## α-ZnP2 [P43212], interstitial H, in the growth that favours it most
r2SCAN with HSE06 band edges results
formation energy with Fermi level in mid gap: 1.62 eV